Simulation summary

Bis(ethylcyclopentadienyl)ruthenium adsorbed on a full inhibitor layer of pentanenitrile (bound by BuCN → C5H8N* + ½ H2; 2.8 per nm²), less one molecule per cell, on bare TiN(100) surface (1.78 nm² cell) was studied in r2SCAN+rVV10 (remark: not checked against measurements; its electronic state is in doubt), where its molecular adsorption energy (negative if bound) equals -1.41 eV.
Tricarbonyl(trimethylenemethane)ruthenium adsorbed on a full inhibitor layer of 1,2-ethanedithiol (bound by ethanedithiol + NH2* → C2H5S2* + NH3; 3.4 per nm²), less one molecule per cell, on NH2/NH-terminated amorphous Si3N4 (4.3 NH2/nm², 4.3 NH/nm²) (1.16 nm² cell) was studied in optB88-vdW//r2SCAN+rVV10 (remark: not checked against measurements; one patch of a glass that a learned potential made; the reference layer relaxed to a lower form; the slab has a lower form), where its molecular adsorption energy (negative if bound) equals -0.98 eV.
Within rev-vdW-DF2//r2SCAN+rVV10, tricarbonyl(trimethylenemethane)ruthenium adsorbed on a full inhibitor layer of CF3C2H4SH (bound by CF3C2H4SH → C3H4SF3* + ½ H2; 5.7 per nm²), less one molecule per cell, on clean (0001) surface of ruthenium (1.57 nm² cell) (remark: not checked against measurements; the reference layer relaxed to a lower form) is found to have a molecular adsorption energy (negative if bound) of -0.58 eV.
Within rev-vdW-DF2//r2SCAN+rVV10, dicarbonyl(cyclopentadienyl)(ethyl)ruthenium adsorbed on (0001) surface of wurtzite CoO bearing 5.7 bridging OH groups per square nanometre, representing cobalt native oxide (1.40 nm² cell) (remark: not checked against measurements; this method nearly closes the oxide's gap) is found to have a molecular adsorption energy (negative if bound) of -0.53 eV.
Bis(ethylcyclopentadienyl)ruthenium adsorbed on a full inhibitor layer of aniline (bound by aniline → C6H6N* + ½ H2; 3.0 per nm²), less one molecule per cell, on clean (111) surface of rhodium (0.99 nm² cell) was studied in rev-vdW-DF2//r2SCAN+rVV10 (remark: not checked against measurements; its electronic state is in doubt; r2SCAN+rVV10's magnetism here may be an artefact), where its molecular adsorption energy (negative if bound) equals -0.94 eV.
Within rev-vdW-DF2//r2SCAN+rVV10, H2O adsorbed on a full inhibitor layer of butanoic acid (bound by nPrCOOH + OH* → C4H7O2* + H2O; 5.0 per nm²) on amorphous HfO2 with 6.7 OH/nm² (1.19 nm² cell) (remark: r2SCAN+rVV10 missed its lab check on layers' densities and losses; one patch of a glass that a learned potential made) is found to have a molecular adsorption energy (negative if bound) of -0.73 eV.
Within optB88-vdW//r2SCAN+rVV10, Mo(CO)6 adsorbed on a full inhibitor layer of (dimethylamino)dimethyl(octyl)silane (bound by SiMe2(nOct)(NMe2) + H* → SiC10H23* + C2H7N; 2.8 per nm²), less one molecule per cell, on amorphous SiO2 with 4.1 OH/nm² (1.45 nm² cell) (remark: not checked against measurements; a better pose may have been missed; one patch of a glass that a learned potential made; the reference layer relaxed to a lower form; the slab has a lower form) is found to have a molecular adsorption energy (negative if bound) of -0.75 eV.
Within ωB97M-V//r2SCAN+rVV10, TiCl4 adsorbed on a full inhibitor layer of acetylacetone (enol) (bound by Hacac + OH* → C5H7O2* + H2O; 2.0 per nm²) on amorphous TiO2 with 4.1 OH/nm² (1.46 nm² cell) (remark: not checked against measurements; one patch of a glass that a learned potential made) is found to have a molecular adsorption energy (negative if bound) of -1.25 eV.
Within optB88-vdW//r2SCAN+rVV10, H2 adsorbed on amorphous Ta2O5 with 4.7 OH per nm², carrying the product of O-H* + Ru(acac)2(CO)2 → O-Ru(acac)(CO)2* + Hacac (1.27 nm² cell) (remark: not checked against measurements; one patch of a glass that a learned potential made; the precursor's own reaction is doubtful; the reference surface relaxed to a lower form; the slab has a lower form) is found to have a molecular adsorption energy (negative if bound) of -0.12 eV.
Bis(ethylcyclopentadienyl)ruthenium adsorbed on a full inhibitor layer of butylphosphonic acid (bound by BuPO3H2 + OH* → PC4H10O3* + H2O; 3.4 per nm²) on amorphous MoO3 with 4.1 OH/nm² (model of the native oxide on Mo) (1.46 nm² cell) was studied in r2SCAN+rVV10 (remark: not checked against measurements; one patch of a glass that a learned potential made), where its molecular adsorption energy (negative if bound) equals -0.77 eV.
MoO2Cl2 adsorbed on a full inhibitor layer of aniline (bound by aniline → aniline*; 1.3 per nm²) on clean (111) surface of iridium (1.59 nm² cell) was studied in r2SCAN+rVV10 (remark: not checked against measurements), where its molecular adsorption energy (negative if bound) equals -2.86 eV.
(diisopropylamino)silane adsorbed on a full inhibitor layer of butanethiol (bound by BuSH → C4H9S* + ½ H2; 6.1 per nm²) on bare W(110) (1.48 nm² cell) was studied in optB88-vdW//r2SCAN+rVV10 (remark: not checked against measurements), where its molecular adsorption energy (negative if bound) equals -0.53 eV.
Within optB88-vdW//r2SCAN+rVV10, MoO2Cl2 adsorbed on a full inhibitor layer of aniline (bound by aniline → C6H6N* + ½ H2; 3.4 per nm²), less one molecule per cell, on bare WC(0001) with an outermost W layer (0.88 nm² cell) (remark: not checked against measurements; the layer has a lower form) is found to have a molecular adsorption energy (negative if bound) of -4.38 eV.
Within optB88-vdW//r2SCAN+rVV10, H2 adsorbed on amorphous Al2O3 with 7.2 OH per nm² after the reaction O-H* + Ru(EtCp)(NC4H4) → O-Ru(EtCp)* + pyrrole (1.11 nm² cell) (remark: not checked against measurements; one patch of a glass that a learned potential made; the precursor's own reaction is doubtful; the reference surface relaxed to a lower form; the slab has a lower form) is found to have a molecular adsorption energy (negative if bound) of -0.17 eV.
HfCl4 adsorbed on a full inhibitor layer of thiophene (bound by thiophene → C4H3S* + ½ H2; 4.7 per nm²) on clean (111) surface of copper (1.48 nm² cell) was studied in optB88-vdW//r2SCAN+rVV10 (remark: not checked against measurements), where its molecular adsorption energy (negative if bound) equals -0.50 eV.
Tricarbonyl(trimethylenemethane)ruthenium adsorbed on Si(100)-(2×1) surface with one NH2 and one H per dimer and all NH2 groups aligned on one side of the row (1.18 nm² cell) was studied in optB88-vdW//r2SCAN+rVV10 (remark: not checked against measurements), where its molecular adsorption energy (negative if bound) equals -0.63 eV.
Within HSE06-D3(BJ)//r2SCAN+rVV10, (2,4-dimethylpentadienyl)(ethylcyclopentadienyl)ruthenium adsorbed on hydroxylated monoclinic ZrO2(-111) facet bearing 4.5 bridging OH groups per square nanometer (1.33 nm² cell) (remark: not checked against measurements) is found to have a molecular adsorption energy (negative if bound) of -1.25 eV.
Within rev-vdW-DF2//r2SCAN+rVV10, bis(ethylcyclopentadienyl)ruthenium adsorbed on a full inhibitor layer of bis(dimethylamino)dimethylsilane (bound by SiMe2(NMe2)2 + H* → SiC4H12N* + C2H7N; 1.9 per nm²), less one molecule per cell, on non-crystalline RuO2 skin on Ru(0001) carrying 3.8 OH groups per nm² (native oxide of ruthenium, modelled) (1.57 nm² cell) (remark: not checked against measurements; its electronic state is in doubt; one patch of a glass that a learned potential made) is found to have a molecular adsorption energy (negative if bound) of -0.84 eV.
Tricarbonyl(trimethylenemethane)ruthenium adsorbed on hydroxylated hexagonal La2O3(0001), with 10.0 OH per nm² (1.20 nm² cell) was studied in ωB97M-V//r2SCAN+rVV10 (remark: not checked against measurements; includes a rearrangement of the surface; the slab has a lower form; the surface has many forms, and lower ones may exist), where its molecular adsorption energy (negative if bound) equals -0.75 eV.
Within optB88-vdW//r2SCAN+rVV10, tetrakis(tert-butoxo)hafnium adsorbed on amorphous InGaZnO4 with 6.9 OH/nm² (2.33 nm² cell) (remark: not checked against measurements; includes a rearrangement of the surface; one patch of a glass that a learned potential made; the adsorbed molecule has a nearly broken bond; the slab has a lower form) is found to have a molecular adsorption energy (negative if bound) of -2.88 eV.
Within optB88-vdW//r2SCAN+rVV10, MoCl5 adsorbed on Co(0001), with a full layer of H in fcc hollows (0.84 nm² cell) (remark: not checked against measurements; a structure isn't fully relaxed; the adsorbed molecule has a nearly broken bond) is found to have a molecular adsorption energy (negative if bound) of -0.46 eV.
Within r2SCAN+rVV10, tricarbonyl(trimethylenemethane)ruthenium adsorbed on a full inhibitor layer of (dimethylamino)trimethylsilane (bound by SiMe3(NMe2) + H* → SiC3H9* + C2H7N; 2.8 per nm²) on wurtzite-phase ZnO(0001) hydroxylated to a coverage of 5.6 bridge-bonded OH per nm² (1.44 nm² cell) (remark: not checked against measurements; the polar slab has an unscreened field) is found to have a molecular adsorption energy (negative if bound) of -0.38 eV.
Within r2SCAN+rVV10, H2 adsorbed on Cu2O(100) with 5.6 bridging OH per nm² (a model of copper's native oxide), carrying the product of O-H* + MoO2(acac)2 → O-MoO2(acac)* + Hacac (1.43 nm² cell) (remark: not checked against measurements; the precursor's own reaction is doubtful) is found to have a molecular adsorption energy (negative if bound) of -0.12 eV.
HfCl4 adsorbed on a full inhibitor layer of aniline (bound by aniline → C6H6N* + H*; 3.6 per nm²) on pristine Si–Co–Si trilayer-terminated CoSi2(111) (1.10 nm² cell) was studied in optB88-vdW//r2SCAN+rVV10 (remark: not checked against measurements), where its molecular adsorption energy (negative if bound) equals -0.74 eV.
Tricarbonyl(2,3-dimethylbutadiene)ruthenium adsorbed on bare TiC(100) (1.21 nm² cell) was studied in optB88-vdW//r2SCAN+rVV10 (remark: not checked against measurements), where its molecular adsorption energy (negative if bound) equals -1.82 eV.
H2 adsorbed on a full inhibitor layer of pyridine (bound by pyridine → C5H4N* + ½ H2; 5.2 per nm²) on distorted bare cubic TaN(100) surface (1.54 nm² cell) was studied in RPBE//r2SCAN+rVV10 (remark: r2SCAN+rVV10 missed its lab check on layers' densities and losses; its electronic state is in doubt; the ideal slab's distortion is peculiar to this cell), where its molecular adsorption energy (negative if bound) equals 0.01 eV.